| crystal | space group | case | theory | work function [eV] |
|---|---|---|---|---|
| YZrGa₃ | Cmcm, No. 63 | (101)-oriented surface | r²SCAN | 4.2 |
| Nb4CoSi | P4/mcc | (221) surface, no spin | r²SCAN | 4.1 |
| antiperovskite Y₃InC | - | (310)-oriented surface | r²SCAN | 2.9 |
| Nb4CrSi3 | I4/mcm | (321) surface, no spin | GGA-PBEsol | 4.3 |
| BaAg6Ge2 | P4/mmm | (112) surface | r2SCAN+rVV10 | 4.0 |
| CaGeN | C2/m | (010) surface | r²SCAN | 4.3 |
| TiNb₅ | C2/m, No. 12 | (11-2)-oriented surface | r²SCAN | 4.6 |
| La₆ZnSi₂ | Immm, No. 71 | (110)-oriented surface | r²SCAN | 2.9 |